crystal & space group & functional & remark & alloy formation enthalpy from the P4/mmm parent compounds CaMg$_{2}$Zn$_{3}$ and CaIn$_{2}$Zn$_{3}$ [meV atom⁻¹] \\
\hline
CaMgInZn$_{3}$ & I4/mmm & DFT (PBEsol) & doubtful: the cell and its end members may not have kept one structure & -10.18 \\
Ca$_{2}$MgIn$_{3}$Zn$_{6}$ & I4mm & PET-OMAD-S (machine-learned potential) & doubtful: the cell and its end members may not have kept one structure & -1.582 \\